Computed values

Crystal  Space group  System  Functional  Remark  Work function [eV]
(100)-oriented Pd2CuAl surface  I4/mmm  8.0 Å thick film  vdW-DF2  -  4.66
(010)-oriented Sc6AsS5 surface  C2/m  11.0 Å thick film  BEEF-vdW  -  3.23
(001)-oriented YFeAl4 surface  Pmma  20.0 Å thick film  r²SCAN+rVV10  -  3.69
(10-10)-oriented BaAu5 surface  P6/mmm  16.0 Å thick film  HSE06  -  4.29
MgPtIn  -  film with its surfaces parallel to the (110) planes, ca. 11 Å thick  HISS+SOC  doubtful  4.07
(110)-oriented Zr4AgZn surface  P4/mmm  9.2 Å thick film  BEEF-vdW  -  4.14
TaWSi  -  film with its surfaces parallel to the (010) planes, thickness ≈ 9 Å, indexed as {100} in the underlying tetragonal cell, Zr substituted for the outermost Ta  GGA-PBEsol  -  3.49
Pd6SnTe2  I4mm  (100) surface, 8.0 Å film  optB88-vdW  -  4.70
(001)-oriented Fe2Sn13 surface  P-1  15.7 Å thick film  GGA-PBEsol  -  4.33
(10-10)-oriented Ag2CrO2 surface  P-3m1  10.1 Å thick film  GGA-PBEsol  -  4.50
Au3Ga2Al  -  film with its surfaces parallel to the (001) planes, ~10 Å thick ({001} of the parent tetragonal lattice)  GGA-PBEsol  -  4.25
(110)-oriented CoCuAl2 surface  Fm-3m  8.2 Å thick film  r²SCAN  -  4.77
dinickel silicide  -  film with its surfaces parallel to the (100) planes, thickness ≈ 8 Å, Co substituted for the outermost Ni  GGA-PBEsol  -  4.80
CoSe2  Fd-3m  (001) surface, 7.2 Å film  r²SCAN  -  5.23
(101)-oriented Pd5AgZn4 surface  P4/mmm  11.4 Å thick film  AM05  -  3.77
auricupride (AuCu3)  -  (311) face, 6.7 Å thick film  r²SCAN+SOC  -  4.56